| compound | symmetry | case | method | remark | result |
|---|---|---|---|---|---|
| wurtzite GaN | P63mc | B on Ga's site next to P on N's site, charge +1, spin 1/2, about Cs symmetry, nucleus: Ga with 3 N at 1.92 to 1.93 Å and 1 P at 2.25 Å, 2.25 Å from the atom with the most spin, mean of 2 alike | HSE06 | this charge is never the stable one | quadrupole coupling eQVzz/h of ⁶⁹Ga 10.1 MHz; field-gradient asymmetry η 0.51; net spin on the atom (in its Voronoi cell) 0.011 electrons; net s spin on the atom (in its PAW sphere) -0.002 electrons; net p spin on the atom (in its PAW sphere) 0.003 electrons; net d spin on the atom (in its PAW sphere) 0.005 electrons |
| HfZrO4 | Pc | Ga on Hf's site next to interstitial H, polar orthorhombic phase, Hf and Zr in alternate (001) planes, charge -1, spin 1/2, about C1 symmetry, nucleus: Ga with 3 O at 1.87 to 1.99 Å and 1 H at 1.90 Å, part of the defect and with the most spin | DD-PBE0 on HSE06 geometries | this charge is never the stable one | quadrupole coupling eQVzz/h of ⁶⁹Ga 31.6 MHz; net spin on the atom (in its Voronoi cell) 0.310 electrons |
| beta-Ga2O3 | - | Li_Ga center, charge +1, spin 3/2, on the Ga site with 4 O at a mean 1.84 Å, about Cs symmetry, nucleus: Ga with 4 O at 1.82 to 1.89 Å, 3.54 Å from the atom with the most spin, mean of 2 alike | HSE06 | the ground state is unsure; the sign means little, as η is near 1 | quadrupole coupling eQVzz/h of ⁶⁹Ga -23.7 MHz; field-gradient asymmetry η 0.99 |
| α-Al2O3 | R-3c | C on Al's site next to Ga on Al's site, charge +3, spin 1, about C1 symmetry, nucleus: Ga with 5 O at 1.84 to 2.11 Å, part of the defect, 3.36 Å from the atom with the most spin | PBEsol on HSE06 geometries | - | quadrupole coupling eQVzz/h of ⁶⁹Ga 26.6 MHz; net spin on the atom (in its Voronoi cell) 0.001 electrons |
| 4H-SiC | P63mc | Cl on C's site next to Ga on Si's site, 4H polytype, charge +1, spin 1/2, on the hexagonal site of C and the hexagonal site of Si, about Cs symmetry, nucleus: Ga with 3 C at 1.93 Å and 1 Cl at 2.36 Å, part of the defect, 3.9 Å from the atom with the most spin | r2SCAN on HSE06 geometries | - | quadrupole coupling eQVzz/h of ⁶⁹Ga 105 MHz; net spin on the atom (in its Voronoi cell) 0.000 electrons |
| GaInO4Zn | P2/m, no. 10 | (F_i + Li_Zn) complex, Ga and Zn ordered in rows, charge -1, spin 1/2, about C1 symmetry, nucleus: Ga with 4 O at 1.82 to 1.87 Å, 1.82 Å from the atom with the most spin | PBEsol on HSE06 geometries | - | quadrupole coupling eQVzz/h of ⁶⁹Ga -14.1 MHz; net spin on the atom (in its Voronoi cell) -0.005 electrons |
| wurtzite AlN | P63mc, no. 186 | (Vac_N + Ga_Al) complex, charge +2, spin 1/2, about Cs symmetry, nucleus: Ga with 3 N at 1.89 to 1.90 Å, part of the defect and with the most spin | DD-PBE0 on HSE06 geometries | - | quadrupole coupling eQVzz/h of ⁶⁹Ga 73.7 MHz; net spin on the atom (in its Voronoi cell) 0.220 electrons |